Simulation summary

## Ru4Cu3Al3 (Cm), +1.6% biaxial strain in the (001) plane
PBEsol results
D(E) averaged from about 0.2 eV below to about 0.2 eV above E_F: 0.868 states/eV per atom
strain energy E_s: 4.307 meV per atom
direction-averaged in-plane stress σ_ip (positive for tension): 3.416 GPa

## FeNbNi2 (P4/mmm)
HSE06 results
D(E) averaged from about 0.2 eV below to about 0.2 eV above E_F: 0.405 states/eV per atom
electron spin polarization in an energy window around E_F: -43.33 %
largest on-site spin moment: 3.137 μB

## NbNiSi3 (Cmmm), uniaxial strain ε = +1.6% along [001]
HISS results
D(E) averaged from about 0.2 eV below to about 0.2 eV above E_F: 0.375 states/eV per atom
strain energy E_s: 2.619 meV per atom
σ_uniaxial (tensile > 0): 3.864 GPa

## Mo4Nb3Ta2 (P-3m1)
r2SCAN results
remark: doubtful
D(E) averaged from about 0.2 eV below to about 0.2 eV above E_F: 0.675 states/eV per atom

## Au3BiIn (P3m1)
HSEsol results
D(E) averaged from about 0.2 eV below to about 0.2 eV above E_F: 0.294 states/eV per atom

## In3Ni4SbSn2 (P3m1), under biaxial strain of -3.6% in the (0001) plane
PBEsol results
D(E) averaged from about 0.2 eV below to about 0.2 eV above E_F: 0.356 states/eV per atom
strain energy E_s: 23.13 meV per atom
direction-averaged in-plane stress σ_ip (positive for tension): -5.755 GPa

## Fe5Ge (P-3m1), (11-20)-plane biaxial strain: +1%, cell clamped out of plane
r2SCAN results
D(E) averaged from about 0.2 eV below to about 0.2 eV above E_F: 0.628 states/eV per atom
electron spin polarization in an energy window around E_F: -44.30 %
largest on-site spin moment: 2.638 μB

## Ir2Ni2Ru3 (R-3m), (10-10)-plane biaxial strain: +2%, cell clamped out of plane
PBEsol results
D(E) averaged from about 0.2 eV below to about 0.2 eV above E_F: 1.344 states/eV per atom
strain energy E_s: 22.95 meV per atom
direction-averaged in-plane stress σ_ip (positive for tension): 13.40 GPa

## IrRuY (Imma), under biaxial strain of -3.6% in the (001) plane
PBEsol results
remark: doubtful: the average over energy may be far from the value at the Fermi level itself, and can even change the other way
D(E) averaged from about 0.2 eV below to about 0.2 eV above E_F: 0.915 states/eV per atom

## Cu5Ta4 (I4/mmm)
r2SCAN results
D(E) averaged from about 0.2 eV below to about 0.2 eV above E_F: 0.627 states/eV per atom

## Al5FePdSr (Imm2)
vdW-DF2 results
D(E) averaged from about 0.2 eV below to about 0.2 eV above E_F: 0.605 states/eV per atom
electron spin polarization in an energy window around E_F: -29.94 %
largest on-site spin moment: 1.538 μB

## AgPd2Sb (P4/mmm)
PBEsol results
D(E) averaged from about 0.2 eV below to about 0.2 eV above E_F: 0.459 states/eV per atom
⟨v_F⟩: 6.391 10⁵ m/s
Voigt–Reuss–Hill shear modulus: 22.80 GPa
Young's modulus E in the Hill approximation: 64.88 GPa
single-crystal elastic constant C11: 214.1 GPa
single-crystal elastic constant C12: 65.85 GPa